Computed values

When Ca4Fe6O13 (I-43m) is calculated with r²SCAN+U, the largest atom-resolved magnetic moment is 3.71 Bohr magnetons, the magnetic polarization J is 0.00 T and the energy gain of the FM state over the most stable alternative spin configuration is -271 meV per magnetic atom.